Calculated properties

Formula & Symmetry & Case & Method & Remark & Result \\
\hline
Br/h-BN (one atom on a free-standing monolayer with a single N vacancy) & - & the relaxed defect's two sides differ, and one is called the upper & r²SCAN+rVV10 & the atom probably desorbs more easily than it passes; assumes that the spin changes freely & zero-point correction to the barrier to pass through the sheet from where it lands (from above) 0.02 eV \\
gas-phase reaction Co(SiCl3)(CO)4 → Co(CO)4 + SiCl3 & - & - & ωB97M(2)//PBE0-D3(BJ) & not checked against measurements; far from the other functionals & bond-breaking enthalpy at 298 K 344.8 kJ/mol \\
InGaZnO$_{4}$ (amorphous, quench rate = 3 K/ps) & - & Zn atom (bonded to 4 O; 2.89 Å from the defect) at an O vacancy holding one H (charge -1; as H on metal; the missing O was bonded to 3 In; nearest metals In at 1.9 Å, In at 1.9 Å, In at 2.0 Å, Zn at 2.9 Å and Ga at 3.5 Å) & LAK on r²SCAN geometries & such values missed their lab check; a learned potential made the glass; metals trap two of the electrons, and in HSE06 such forms are almost never as stable as charge +1; includes a lasting rearrangement of the glass & C_Q (e²qQ/h) of ⁶⁷Zn 19.3 MHz \\
one P atom on free-standing monolayer h-BN with a divacancy & - & where it lands & RPBE-D3(0) on r²SCAN+rVV10 geometries & bonds of the sheet break open & total spin magnetic moment 1 μB \\
O vacancy in an m-HfO$_{2}$(001) stack contacted on both sides by TaN(001) electrodes & - & 8.9 Å from the electrode's outer plane at interface 2, in the monoclinic HfO2, at a site bonded to 3 Hf, 7.5×10¹³ per cm² & HSE & one site in one model & defect charge state q at the Fermi level of the electrode 0.00 e; shortest Hf–Hf interatomic distance across the vacancy 3.30 Å \\
overlayer of CH$_{3}$ on Al-terminated Al$_{3}$Ti(110) & - & 1.4 nm² cell & rev-vdW-DF2 & the surface itself rearranges; at best metastable in rev-vdW-DF2; may be far too high, as forms that rebuild the surface were set aside & work function at an adsorbate density of 11.4 nm⁻² 4.42 eV; mean Bader partial charge summed over each adsorbate, at 11.4 adsorbates per square nanometer -0.74 e; work function at an adsorbate density of 12.9 nm⁻² 4.47 eV; mean Bader partial charge summed over each adsorbate, at 12.9 adsorbates per square nanometer -0.78 e; work function at an adsorbate density of 13.6 nm⁻² 4.28 eV \\
substitutional P at the Ti site 5.1 Å below the Si/Ti-terminated Ti$_{5}$Si$_{3}$(0001) surface & - & P relaxes off the site & RPBE on rescaled rev-vdW-DF2 geometries & the same calculation in rev-vdW-DF2 missed its lab check on pure metals & substitution energy E$_{sub}$ with PH$_{3}$ gas minus 3/2 H$_{2}$ as the P reservoir and solid Ti as the Ti reservoir 1.36 eV \\
wet-etch step in which aqueous HF cleaves the Si-Si bond of the SiH$_{2}$(OH)-Si(SiH$_{3}$)$_{2}$GeH$_{3}$ cluster representing SiGe & - & 3 further explicit waters, etchant at 1 mol/L, associative path & ωB97M-V/SMD//B3LYP-D4 & this method missed its lab check & electronic energy change from the isolated reactants to the product complex -139.5 kJ/mol \\
fluorine substituting for oxygen in amorphous indium gallium zinc oxide (In:Ga:Zn = 4:2:3) & - & at an O site originally bonded to In at 2.05 Å, In at 2.10 Å, In at 2.11 Å, Fermi level at the conduction band minimum, against ½F2 and ½O2 & r²SCAN & a learned potential made the glass; not checked against measurements; one site in one model & defect formation energy, q = +1 -1.32 eV \\
Co_4 on clean Ti-terminated TiN(111) & - & lowest heaped or upright form & GGA-PBEsol & the slab's magnetism may be an artefact; its magnetic state differs between methods & smallest Co-Co separation within the cluster 2.24 Å; d$_{min}$(Ti_surf) 2.34 Å; overall charge state of the cluster from Bader charge analysis -2.13 e; Hirshfeld-partitioned net spin moment on the supported cluster 4.6 μB; cluster–support adhesion energy, E$_{adh}$ (gas-phase cluster fixed in the adsorbed geometry as reference, positive for binding) 10.55 eV \\
gas-phase reaction CH3CH2OH + Si(O)(OSiH3)2 → Si(OH)(OSiH3)2(OCH2CH3) & - & second reactant: a molecular model of a silanone, which is an Si=O; surface modeled: silica & PW6B95-D3(BJ)//ωB97X-D3(BJ) & not checked against measurements & H(products) − H(reactants) at 298 K -300.2 kJ/mol \\
(100)-oriented MgO with a clean surface & - & reaction Mg* + Hacac(g) → Mg(acac)* + H* (on O) at a top Mg atom (originally bonded to 5 O), 1.41 nm² cell & HSE06-D3(BJ)//r²SCAN+rVV10 & not checked against measurements & ligand uptake energy (negative = exothermic) -1.59 eV \\
4H-SiC & P63mc & Cr on Si's site, 4H polytype, charge -1, spin 3/2, on the quasi-cubic site of Si, about Cs symmetry, nucleus: C with 3 Si at 1.85 to 1.86 Å and 1 Cr at 2.02 Å, 2.02 Å from the atom with the most spin & DD-PBE0 on HSE06 geometries & - & isotropic ¹³C hyperfine coupling constant -15.7 MHz; anisotropic ¹³C HFC A$_{aniso}$ (A∥ = A$_{iso}$ + 2A_aniso) 0.59 MHz; ∫(ρ↑ − ρ↓) dV over the atom's Voronoi cell -0.024 electrons \\
methyl-terminated OSG (SiCOH) with Me/Si ≈ 0.67 (Si$_{27}$C$_{18}$O$_{45}$H$_{54}$ cell) & - & one NO molecule & r²SCAN on r²SCAN+rVV10 geometries & not checked against measurements; the glass is a bond-switching model; the search can miss sites where the gas takes an electron or reacts; in some cells one of the path's saddles is unconfirmed, so the barrier may be too low, or the top is approximate, as no saddle converged, or what the saddle joins is unconfirmed & median permeation barrier over 5 cells (highest point on the lowest-barrier path through the glass, relative to the free gas) 0.24 eV \\
dissociative electron capture by gaseous TaI$_{4}$ to give TaI$_{3}$ + I⁻ & - & - & ωB97M-V//ωB97X-D3(BJ) & not checked against measurements; a ground state's spin is unsure & E$_{th}$ (thermochemical, 0 K) 0.04 eV \\
SiHF$_{2}$(a) → SiF$_{2}$(a) + H(a) on the Ir(111) facet & - & - & harmonic transition-state theory on rev-vdW-DF2 & this method missed its lab check on barriers; the saddle is mainly another motion than the bond's breaking & decadic logarithm of the forward rate coefficient in s⁻¹ at 200 °C 11.7; decadic logarithm of the forward rate coefficient in s⁻¹ at 300 °C 11.8; decadic logarithm of the forward rate coefficient in s⁻¹ at 400 °C 11.9; log10 of the reverse reaction rate per site in s⁻¹ at unit coverages and 300 °C 2.9 \\